| formula | symmetry | case | functional | work function Φ [eV] |
|---|---|---|---|---|
| tetragonal Mn₂BaP₂ | I4/mmm, no. 139 | (1 0 1)-oriented surface, 3.6 Å film | GGA-PBEsol | 4.00 |
| monoclinic SnTiSe₄ | P2/m, no. 10 | 2D sheet, 1 layer | DFT-LDA | 5.93 |
| RhO2 | P42/mnm | (110) surface, 12.7 Å film | r²SCAN | 6.68 |
| HfTeS | - | 2D sheet | r²SCAN | 4.97 |